DFT results

formula & symmetry & system & functional & remark & isotropic hf interaction constant a of ⁶⁹Ga [MHz] & dipolar hyperfine coupling T(⁶⁹Ga) (A∥ = A$_{iso}$ + 2T) [MHz] \\
\hline
wurtzite GaN & #186 & pair made of magnesium substituting for gallium and cadmium substituting for gallium, charge -1, spin 1/2, about Cs symmetry, nucleus: Ga with 4 N at 1.93 to 1.96 Å, 5.12 Å from the atom with the most spin, mean of 2 alike & r2SCAN on HSE06 geometries & the isotropic part lacks core polarization; in a test radical the isotropic part was over 25% off the all-electron value & -14.2 & 2.05 \\
monoclinic Ga$_2$O$_3$ & - & pair made of beryllium substituting for gallium and beryllium substituting for gallium, charge -1, spin 1/2, on the Ga site with 4 O at a mean 1.84 Å and the Ga site with 4 O at a mean 1.84 Å, about Cs symmetry, nucleus: Ga with 6 O at 1.94 to 2.06 Å, 3.22 Å from the atom with the most spin & DFT-HSE06 & the isotropic part lacks core polarization & -1.97 & 0.55 \\
zinc-blende GaAs & - & pair made of a vacant gallium site and tellurium substituting for arsenic, charge 0, spin 1, about C3v symmetry, nucleus: Ga with 4 As at 2.45 to 2.46 Å, 4.82 Å from the atom with the most spin, mean of 6 alike & r2SCAN on HSE06 geometries & the ground state is unsure; probably depends on the cell's size; the isotropic part lacks core polarization; in a test radical the isotropic part was over 25% off the all-electron value & -5.61 & 0.20 \\
zinc-blende GaP & #216 & pair made of silicon substituting for gallium and oxygen substituting for phosphorus, charge -1, spin 1/2, about C1 symmetry, nucleus: Ga with 4 P at 2.37 to 2.39 Å, 7.09 Å from the atom with the most spin & PBEsol on HSE06 geometries & this charge is never the stable one; the isotropic part lacks core polarization & 166 & 5.67 \\